crystal & symmetry & system & theory & remark & result \\
\hline
Cd3ZnS3Se & Pm & +2.25% uniaxial strain along [010] & Stillinger-Weber (force field) & - & E_strain 3.831 meV atom⁻¹; uniaxial tensile stress (negative in compression) 2.211 GPa \\
Zn₇CdS₆Te₂ & P3m1, No. 156 & +1.5% biaxial strain in the (11-20) plane, other dimensions held & PET-OMAD-S (machine-learned potential) & - & E_strain 4.479 meV atom⁻¹; average in-plane stress (tensile positive) 2.106 GPa \\
fcc tin & - & +2.4% uniaxial strain along [111] & PBEsol & doubtful: the k-mesh, or the interpolation on it, may be too coarse & E_strain -2.010 meV atom⁻¹; uniaxial tensile stress (negative in compression) 0.061 GPa \\
ScPb2TaO6 & Pmm2 & +1% biaxial strain in the (001) plane & PBEsol & - & E_strain 1.937 meV atom⁻¹; average in-plane stress (tensile positive) 2.478 GPa \\